Computed values

reaction Cu(hfac)(cod)* → Cu(cyclo[CH2CH2CHCHCH2CHCHCH])(hfac)* + H* on Al-terminated θ-CuAl2(001) precovered with 15.9 Al per nm², 1.83 nm² cell, cod: 1,5-cyclooctadiene, hfac: hexafluoroacetylacetonate / harmonic transition-state theory on optB88-vdW//rev-vdW-DF2 (remark: the same calculation in rev-vdW-DF2 missed its lab check on clean surfaces' barriers; may be too fast, as any rise to the separated fragments isn't counted) / log10 of the reaction probability per collision from the gas (300 °C) 0.0
elementary step MoO2(acac)2(ads) → MoO(acac)2(ads) + O(ads) on H-precovered Mo(110) (4.6 H per nm²), 1.75 nm² cell, acac: acetylacetonate / harmonic transition-state theory on RPBE//rev-vdW-DF2 (remark: may be too fast, as any rise to the separated fragments isn't counted) / log10 of the reaction probability per collision from the gas (300 °C, if the layer doesn't block it) 0.0
reaction Ni(CH2CHCH2)(Cp)* → Ni(CH2CCH2)(Cp)* + H* on Si-terminated NiSi2(111) precovered with 5.2 I per nm², 1.15 nm² of surface per periodic cell / harmonic transition-state theory on RPBE//rev-vdW-DF2 (remark: any barrier to entering the layer is left out; may be too fast, as any rise to the separated fragments isn't counted) / log10 of the reaction probability per collision from the gas (300 °C, if the layer doesn't block it) -19.9
reaction Ir(C2H4)2(Cp)* → Ir(cyclo[CCHCHCHCH])(C2H4)2* + H* on Ir(211) precovered with 5.5 H per nm², 1.82 nm² of surface per periodic cell / harmonic transition-state theory on RPBE//rev-vdW-DF2 (remark: the barrier may be far too high, as the path may not begin at the reactant's lowest pose; may be too fast, as any rise to the separated fragments isn't counted) / log10 of the reaction probability per collision from the gas (300 °C, if the layer doesn't block it) -14.6
the reaction Rh(hfac)(CO)2* → Rh(CO)2* + hfac* on Rh(211) precovered with 5.6 NH per nm², 1.78 nm² cell, hfac: hexafluoroacetylacetonate / harmonic transition-state theory on RPBE//rev-vdW-DF2 (remark: a lower path may have been missed; may be too fast, as any rise to the separated fragments isn't counted; DFT didn't follow the whole path) / log10 of the reaction probability per collision from the gas (300 °C, if the layer doesn't block it) -9.8
reaction Ti(CH3)2Cp2* → Ti(CH3)Cp2* + CH3* on Si-terminated C54-TiSi2(111) precovered with 8.8 Cl per nm², 1.82 nm² of surface per periodic cell / harmonic transition-state theory on r²SCAN+rVV10//rev-vdW-DF2 (remark: the same calculation in rev-vdW-DF2 missed its lab check on clean surfaces' barriers; the barrier may be far too high, as the path may not begin at the reactant's lowest pose; the surface itself rearranges; counts from the reactant's rearranged layer; the top may be too high, as its layer is in a higher form than the reactant's; may include a further rebuilding of the surface; any barrier to entering the layer is left out; no saddle, and the path may rise further; may be too fast, as any rise to the separated fragments isn't counted) / log10 of the reaction probability per collision from the gas (300 °C, if the layer doesn't block it) -6.1
bond-breaking step CH3CH(CH3)OH* → CH3CH(CH3)O* + hydrogen adatom on ruthenium (0001) with a preadsorbed PF3 density of 2.9 nm⁻², 1.02 nm² of surface per periodic cell / harmonic transition-state theory on optB88-vdW//rev-vdW-DF2 (remark: the same calculation in rev-vdW-DF2 missed its lab check on clean surfaces' barriers; any barrier to entering the layer is left out; may be too fast, as any rise to the separated fragments isn't counted) / log10 of the reaction probability per collision from the gas (300 °C, if the layer doesn't block it) -0.1
surface Al(CH3)2Cl splitting into Al(CH3)Cl and CH3, all adsorbed, on Al/Sc-terminated Al3Sc(111) precovered with 3.0 C5H5 (Cp) per nm², 2.03 nm² of surface per periodic cell / harmonic transition-state theory on r²SCAN+rVV10//rev-vdW-DF2 (remark: the same calculation in rev-vdW-DF2 missed its lab check on clean surfaces' barriers; the surface itself rearranges; may include a further rebuilding of the surface; any barrier to entering the layer is left out; may be too fast, as any rise to the separated fragments isn't counted) / log10 of the reaction probability per collision from the gas (300 °C, if the layer doesn't block it) -6.1
reaction NiCp2* → Ni(cyclo[CCHCHCHCH])(Cp)* + H* on Ni/Si-terminated NiSi(111) precovered with 2.6 N(CH3)2 per nm², 1.54 nm² of surface per periodic cell / harmonic transition-state theory on rev-vdW-DF2 (remark: this method missed its lab check on clean surfaces' barriers; any barrier to entering the layer is left out; may be too fast, as any rise to the separated fragments isn't counted) / log10 of the reaction probability per collision from the gas (300 °C, if the layer doesn't block it) -0.8
reaction Ni(acac)2* → Ni(CH3C(O)CC(CH3)O)(acac)* + H* on Al/Ni-terminated NiAl(110) precovered with 3.0 C2H5 per nm², 1.64 nm² cell, acac: acetylacetonate / harmonic transition-state theory on rev-vdW-DF2 (remark: this method missed its lab check on clean surfaces' barriers; any barrier to entering the layer is left out; may be too fast, as any rise to the separated fragments isn't counted) / log10 of the reaction probability per collision from the gas (300 °C, if the layer doesn't block it) -6.1
the reaction Co(acac)2* → Co(CH3C(O)CHC(CH2)O)(acac)* + H* on Si-terminated CoSi2(111) precovered with 2.7 acac per nm², 1.49 nm² cell, acac: acetylacetonate / harmonic transition-state theory on RPBE//rev-vdW-DF2 (remark: the barrier may be far too high, as the path may not begin at the reactant's lowest pose; the surface itself rearranges; the layer rearranges into a higher form than its reference, and a lower one may exist; the search may have missed a lower arrangement of the layer; may be too fast, as any rise to the separated fragments isn't counted) / log10 of the reaction probability per collision from the gas (300 °C, if the layer doesn't block it) -30.5
reaction SiH3N(CH3)2* → SiH2N(CH3)2* + H* on Si-terminated IrSi(011) (axes b < a < c) precovered with 3.8 N(CH3)2 per nm², 1.57 nm² of surface per periodic cell / harmonic transition-state theory on optB88-vdW//rev-vdW-DF2 (remark: the same calculation in rev-vdW-DF2 missed its lab check on clean surfaces' barriers; the layer rearranges into a higher form than its reference, and a lower one may exist; any barrier to entering the layer is left out; may be too fast, as any rise to the separated fragments isn't counted) / log10 of the reaction probability per collision from the gas (300 °C, if the layer doesn't block it) -3.8